Simulation summary

Compound, Space group, Case, Method, Remark, eQV_zz/h at the ¹⁷O nucleus [MHz], ∫(ρ↑ − ρ↓) dV over the atom's Voronoi cell [electrons]
HfZrO4, "Pc, No. 7", "N_O-Si_Hf complex, polar orthorhombic phase, Hf and Zr in alternate (001) planes, charge 0, spin 1/2, on the O site with 2 Hf and 1 Zr at a mean 2.11 Å, about C1 symmetry, nucleus: O with 1 Si at 1.98 Å, 2 Zr at 2.15 to 2.31 Å and 1 Hf at 2.18 Å, 2.64 Å from the atom with the most spin", r2SCAN on HSE06 geometries, this charge is never the stable one, -1.78, 0.025
baddeleyite (ZrO2), -, "Si_Zr-V_O complex, charge +1, spin 1/2, on the O site with 3 Zr at a mean 2.09 Å, about C1 symmetry, nucleus: O with 1 Si at 1.70 Å and 3 Zr at 2.22 to 2.64 Å, 3.85 Å from the atom with the most spin", r2SCAN on HSE06 geometries, this charge is never the stable one, -3.64, 0.060
monoclinic HfO2, "P21/c, No. 14", "Pd_Hf, charge -3, spin 1/2, about C1 symmetry, nucleus: O with 4 Hf at 2.08 to 2.32 Å, 4.56 Å from the atom with the most spin", r2SCAN on HSE06 geometries, -, -0.71, 0.007
α-Al2O3, R-3c, "Hf on Al's site next to Si on Al's site, charge +1, spin 1/2, about C3 symmetry, nucleus: O with 2 Al at 1.80 to 1.81 Å and 1 Hf at 2.04 Å, 2.39 Å from the atom with the most spin, mean of 3 alike", r2SCAN on HSE06 geometries, this charge is never the stable one, -2.54, 0.111